1. MnZrAs (space group P6̄2m): r2SCAN net spin moment 0.0 μB/atom
2. Ba3BN2I3 (space group Pmm2): r2SCAN net spin moment 0.0 μB/atom
3. ScCr2Ga (space group Fm-3m): r²SCAN+rVV10 net spin moment 0.0 μB/atom
4. Au₂Mo (space group P6/mmm): r2SCAN net spin moment 0.0 μB/atom
5. ZnNaGe (space group P4/nmm): PBEsol net spin moment 0.0 μB/atom
6. CuHgSBr (space group Pna21): r²SCAN+rVV10 net spin moment 0.0 μB/atom
7. Mo2Be (space group I4/mcm): r2SCAN net spin moment 0.0 μB/atom
8. klockmannite CuSe: r2SCAN net spin moment 0.0 μB/atom
9. ThBaTe₄ (space group P2₁): r²SCAN+rVV10 net spin moment 0.0 μB/atom
10. Li₂NaF₃ (space group P6̄2m): r²SCAN+rVV10 net spin moment 0.0 μB/atom
11. ScIrGe (space group Pnma): r2SCAN net spin moment 0.0 μB/atom
12. LiBaAuBiP (space group P4/nmm): PBE net spin moment 0.0 μB/atom
13. Cs₂HI₃Cl₂ (space group C2/m): r2SCAN net spin moment 0.0 μB/atom
14. SrB₂O₃F₂ (space group P321): r2SCAN net spin moment 0.0 μB/atom
15. PdBaTe₂ (space group Cmcm): optB86b-vdW net spin moment 0.0 μB/atom
16. LaCsP₄O₁₂ (space group P2₁): r2SCAN net spin moment 0.0 μB/atom
17. AgSr (space group Pm3̄m): PBE net spin moment 0.0 μB/atom
18. CuPdH (space group P4/mmm): PBEsol net spin moment 0.0 μB/atom
19. joséite-B (Bi₄Te₂S): rev-vdW-DF2 net spin moment 0.0 μB/atom
20. CrAsO4 (space group Cmmm): r2SCAN net spin moment 0.0 μB/atom
21. BaAu2Sb2 (space group I4/mmm): r2SCAN net spin moment 0.0 μB/atom
22. ScSeCl (space group P3m1): rev-vdW-DF2 net spin moment 0.0 μB/atom
23. RhTh (space group Cmcm): r2SCAN net spin moment 0.0 μB/atom
24. ZrV2O7 (space group Pa-3): r2SCAN net spin moment 0.0 μB/atom